First-principles data

compound; case; method; ionisation energy [eV]
3R-CuScO₂ (011̄5); terminated by a half layer of ScO₂, with Cu beneath, from the bulk band edges; hybrid DFT (HSE06); 6.01